DFT results

crystal & symmetry & case & experimental value & theory & calculated band-gap energy [eV] \\
\hline
Ru3Nb & I4/mmm & (100) face, 7.7-Å-thick slab & bulk Ru3Nb (phase not stated): band gap = 0 eV (a metal, no gap) & r2SCAN+SOC & 0.00 \\
AlGaSe3 & C2/m & freestanding sheet, 1 monolayer & - & r2SCAN+D3(BJ) & 2.17 \\
Al2Sc3YN6 & Cm & - & - & evGW0@r2SCAN & 1.53 \\
CrMoW2C4 & P-62m & - & - & DFT-HSE06 & 0.00 \\
ordered Cs0.5Rb0.5NbN2 & F-43m & - & - & DFT-HSE06 & 2.59 \\
In2Ga2STe3 & R3m & (11-20) surface, 10.4 Å film & - & DFT-HSE06 & 0.00 \\
Al3PtRu2 & Cmmm & - & - & DFT (LDA) & 0.00 \\
LaY4Al2 & R-3m & (10-11) surface, 4.5 Å film & - & DFT-HSE06 & 0.00 \\
ZrTi3N2 & Amm2 & (010) surface, 6.9 Å film & - & DFT (LDA) & 0.00 \\
MoK2OF5 & I4mm & - & - & DFT-HSE06 & 3.35 \\
anatase-type zirconia & - & (110) face, 7.1-Å-thick slab & bulk ZrO2 (phase not stated): band gap = 5.7 eV (approximate) & HSE06@PBE & 5.19 \\
ordered Mg0.5Cd0.25Hg0.25Se & Cm & (010) face, 8.6-Å-thick slab & - & HISS+SOC & 2.86 \\
Rh3Ir & Pmmm & (110) face, 4.4-Å-thick slab & - & HSEsol+SOC & 0.00 \\
Co2FeB & - & (010) slab, thickness of about 10 Å, with substitution of the outermost Co by Mn & - & DFT-HSE06 & 0.00 \\
Ru3NbTaCa & I4/mmm & - & - & AM05 & 0.00 \\
NiTaHfSi2 & C2/m & - & - & DFT-PBEsol & 0.00 \\